{"compound": "gaseous germylene (GeH2)", "system": "Ge atom (bonded to 2 H), free gas-phase molecule", "method": "RPBE ΔSCF on r2SCAN+rVV10 geometries", "remark": "a 3p hole stands in for the 3d one", "Ge 3d5/2 binding energy (referenced to the vacuum level, calibrated to one measured line) [eV]": 37.53, "Ge 3d5/2 binding energy shift relative to Ge bonded to 4 H in gas-phase GeH4 [eV]": 0.68}
{"compound": "bare RuAl(110)", "system": "Ge atom (in ClGe; bonded to Cl, and to 2 Ru of the surface) of reacted GeCl4 (split into ClGe (on Ru) and 3 × Cl (on Al and Ru)), coverage 1.00 per nm²", "method": "RPBE ΔSCF on r2SCAN+rVV10 geometries", "remark": "its lab check passed, but had no case like this; a 3p hole stands in for the 3d one; other products may be lower", "Fermi-referenced Ge 3d5/2 XPS binding energy calibrated to a single measured peak [eV]": 29.38}
{"compound": "Si0.5Ge0.5(100), with OH on each dimer's Si and H on its Ge, on alternate sides of the row", "system": "surface Ge atom (bonded to H, 2 Si and Ge; 1.6 Å below the surface's top heavy atom; one of 2 alike)", "method": "PBEsol ΔSCF on r2SCAN+rVV10 geometries", "remark": "one random arrangement of the alloy; a 3p hole stands in for the 3d one", "Ge 3d5/2 binding energy (referenced to the vacuum level, calibrated to one measured line) [eV]": 33.52, "Ge 3d5/2 binding energy shift relative to the substrate peak [eV]": 0.15}
{"compound": "bare Ge(100), with buckled dimers (p(2×2))", "system": "surface Ge atom (bonded to 3 Ge; 0.8 Å below the surface's top heavy atom; one of 4 alike)", "method": "PBEsol ΔSCF on r2SCAN+rVV10 geometries", "remark": "a 3p hole stands in for the 3d one; less sure, as electrons probably drifted into a level that the hole pulls down", "Ge 3d5/2 binding energy (referenced to the vacuum level, calibrated to one measured line) [eV]": 33.87, "Ge 3d5/2 binding energy shift relative to the substrate peak [eV]": 0.05}
{"compound": "gaseous bis(bis(trimethylsilyl)amido)germanium (Ge(hmds)2)", "system": "Ge atom (bonded to 2 N), isolated molecule", "method": "r2SCAN ΔSCF on r2SCAN+rVV10 geometries", "remark": "a 3p hole stands in for the 3d one", "Ge 3d5/2 binding energy (referenced to the vacuum level, calibrated to one measured line) [eV]": 35.60, "Ge 3d5/2 binding energy shift relative to Ge bonded to 4 H in gas-phase GeH4 [eV]": -1.25, "Ge 3d5/2 XPS shift due to initial-state effects, relative to Ge with 4 bonded H neighbors in GeH4 vapor [eV]": -0.18, "screening term in ΔEB(Ge 3d5/2) relative to Ge bound to 4 H in GeH4(g) [eV]": -1.07}
{"compound": "bare rutile GeO2(110)", "method": "HSE06 ΔSCF on r2SCAN+rVV10 geometries", "remark": "its lab check passed, but had no case like this; a 3p hole stands in for the 3d one", "interior Ge 3d5/2 BE (depth ≈ 6 Å, vs. E_vac, one-point calibration to experiment) [eV]": 38.74}
{"compound": "bare Cu(111)", "system": "Ge atom (bonded to 3 Cu of the surface) of reacted GeCl2 (split into Ge (on Cu) and 2 × Cl (on Cu)), coverage 1.14 per nm²", "method": "r2SCAN ΔSCF on r2SCAN+rVV10 geometries", "remark": "its lab check passed, but had no case like this; a 3p hole stands in for the 3d one; other products may be lower", "Fermi-referenced Ge 3d5/2 XPS binding energy calibrated to a single measured peak [eV]": 28.26}